First-principles data

β-Si3N4(0001) slab with 6.0 NH2 and 6.0 NH surface sites per nm², reaction N-H* + SiH3(NEt2) → N-SiH3* + HNEt2 (first ligand exchange), cell area 1.50 nm²
functional: r2SCAN+rVV10
TS bond length of the new H-N bond: 1.25 Å
TS bond length of the new Si-N bond: 2.03 Å
TS bond length of the scissile N-H bond: 1.35 Å
TS bond length of the scissile Si-N bond: 1.91 Å
lower limit of the transition-state imaginary vibrational frequency: 1224 1/cm

α-cristobalite SiO2(101) with a single-silanol density of 4.9 nm⁻², reaction O-Zr(NMe2)2(OH)* + H2O → O-Zr(NMe2)(OH)2* + HNMe2 (co-reactant's ligand exchange; following O-H* + Zr(NMe2)4 → O-Zr(NMe2)3* + HNMe2 and then O-Zr(NMe2)3* + H2O → O-Zr(NMe2)2(OH)* + HNMe2; the grafted Zr is bonded to one O and one OH of the surface), cell area 1.63 nm²
functional: r2SCAN+rVV10
TS bond length of the new H-N bond: 1.41 Å
TS bond length of the new Zr-O bond: 2.28 Å
TS bond length of the scissile O-H bond: 1.13 Å
TS bond length of the scissile Zr-N bond: 2.33 Å
lower limit of the transition-state imaginary vibrational frequency: 636 1/cm